Simulation summary

According to HSE, MgPb3S2Se2 (space group R3m) has a theoretical VBM–CBM gap of 0.67 eV. At the r²SCAN level, the point defect As_Te in ordered Mg0.5Hg0.5Te (space group I-42d) (1-in-20 replacement) shows a unit cell dimension a of 6.479 Å, a lattice constant c of 13.04 Å, a mean dopant–neighbour distance over the 4 closest atoms of 2.571 Å and a ΔV/V (per-atom volumes) of -1.133 %. According to OFR2, TiMo3S5Se3 (space group Cm) has a D(E) averaged from about 0.4 eV below to about 0.4 eV above EF of 0.319 states/eV per atom. According to HSE, BaTa2S6 (space group C2/m) has a unit cell dimension a of 11.85 Å, a lattice parameter b of 4.715 Å, a lattice constant c of 9.401 Å, a mass density of 4.734 g cm⁻³, a mean nearest-neighbor separation of 2.404 Å and an interaxial angle β in the conventional cell of 112.5 °. According to r²SCAN, the point defect Ga_Au in Mg2YAu2 (space group I4/mmm) (1-in-10 replacement) has a D(E) averaged from about 0.4 eV below to about 0.4 eV above EF of 0.483 states/eV per atom. According to r2SCAN+D3(BJ), the (11-20) surface of Sr2AgO2Br (space group R-3m) (6.0 Å film) has an EA of 1.54 eV. According to r²SCAN, the point defect In_Cd (site 1 of 3) in Cd3Zn2S4Te (space group C2) (1-in-9 replacement) has a theoretical largest gap near EF of 0.682 eV and a theoretical occupied-unoccupied gap of 0.000 eV. At the r²SCAN level, the point defect Ag_Ru (site 2 of 3) in Ru5Ni3 (space group P-6m2) (20% Ag doping) shows a unit cell dimension a of 2.665 Å, a lattice constant c of 16.86 Å, a mean dopant–neighbour distance over the 12 closest atoms of 2.741 Å and a ΔV/V (per-atom volumes) of 3.315 %. According to r²SCAN, a (001) thin film of Tm (thulium) (~8 Å thick) (remark: doubtful: the cell isn't fully relaxed) has a workfunction of 2.63 eV. According to GFN1-xTB (tight binding), GeSi7 (space group R-3m) (under +0.8% of biaxial strain in the (0001) plane ({111} on the underlying cubic axes)) has a D(E) averaged from about 0.4 eV below to about 0.4 eV above EF of 0.718 states/eV per atom. According to GGA-PBEsol, TiTa2W2Mo4 (space group C2/m) has a formation energy of -0.14 eV atom⁻¹. At the vdW-DF2 level, the point defect V_La[0] in a sheet of LaH2Cl (72-atom cell, chemical potentials of the pure elements) (remark: doubtful: it includes the strain energy of another functional's geometry) shows a defect formation energy of 9.96 eV. At the r2SCAN+SOC level, TiNb4Mo5 (space group P4/mmm) (remark: doubtful: it includes the strain energy of another functional's geometry) shows a formation energy of -0.10 eV atom⁻¹. According to r²SCAN, FrRbK2Br4 (space group P2/m) has a formation energy of -2.06 eV atom⁻¹. At the HSE06+D3(BJ) level, AgNCO (space group P21/m) shows a theoretical largest gap near EF of 3.314 eV and a theoretical occupied-unoccupied gap of 3.314 eV. At the HSE level, Sc substituting for Ca (9-fold site) in Ca3Mg2Cu2As4 (space group P-3m1) (1 in 9) (remark: doubtful) shows a theoretical largest gap near EF of 0.540 eV, a total spin magnetic moment of the cell of 0.500 μB and a max. atomic spin moment ms of 0.165 μB. According to HSE12s, the (001) surface plane of MgZr3 (space group Pmmn) (thickness t = 11.0 Å) has a workfunction of 3.54 eV. At the r²SCAN level, the (100) surface plane of ZrV2B2 (space group I4/mmm) (thickness t = 8.5 Å) shows a workfunction of 4.21 eV. According to GGA-PBEsol, the (110) surface of Mg4Ga2N (space group I41/amd) (6.0 Å film) has a D(E) averaged from about 0.2 eV below to about 0.2 eV above EF of 0.403 states/eV per atom. According to MACE-MPA-0 (machine-learned potential), BaPtZn3 (space group Cmc21) (remark: without LO-TO splitting) has a highest-frequency Γ mode without LO–TO splitting of 171 1/cm. At the GGA-PBEsol level, the (11-20) surface of CaPtP (space group P-6m2) (4.0 Å film) shows a workfunction of 3.97 eV. At the r²SCAN level, the (110) surface plane of wolframite-type ferrous molybdate (thickness t = 7.1 Å) (remark: doubtful) shows a workfunction of 5.61 eV. According to GGA-PBEsol, the (001) surface of RuN2 (space group Pnnm) (6.7 Å film) has a workfunction of 4.08 eV. At the PBEsol+SOC level, the point defect Pt_Li (site 3 of 3) in Li3TaO4 (trilithium tantalate) (space group P2/c) (1-in-12 replacement) shows a total spin magnetic moment of the cell of 0.979 μB, a max. atomic spin moment ms of 0.568 μB and a maximum absolute m_orb over all atomic sites of 0.162 μB. At the r2SCAN+SOC level, the (001) surface plane of ScCuSSe (space group C2/m) (thickness t = 11.7 Å) (remark: doubtful: it includes the strain energy of another functional's geometry) shows a surface energy per unit area of 0.31 J m-2. According to HSE, the (110) surface plane of ScRh4 (space group I4/m) (thickness t = 4.3 Å) has a theoretical VBM–CBM gap of 0.00 eV. According to r²SCAN, the (100) surface plane of Pd5Au7 (space group C2/m) (thickness t = 19.3 Å) has a surface energy per unit area of 1.37 J m-2. According to r2SCAN+D3(BJ)-ATM, the (010) surface of TiMoAl2 (space group Imm2) (10.5 Å film) has a D(E) averaged from about 0.2 eV below to about 0.2 eV above EF of 0.647 states/eV per atom. At the GW (G0W0@r2SCAN) level, ZrTiSi2O8 (space group Cm) shows a theoretical largest gap near EF of 5.510 eV and a theoretical occupied-unoccupied gap of 5.510 eV. At the MACE-MPA-0 (machine-learned potential) level, RuRh2Pd (space group P4/mmm) shows a V/N of 14.4 Å^3/atom. According to LDA, the (100) surface plane of Ti2PtNi2 (space group P4/mbm) (thickness t = 13.4 Å) has a workfunction of 4.20 eV. At the GGA-PBEsol level, the point defect Hf_In in MgInAlTe4 (space group I-4) (1-in-5 replacement) shows an energy of substitution of 0.64 eV.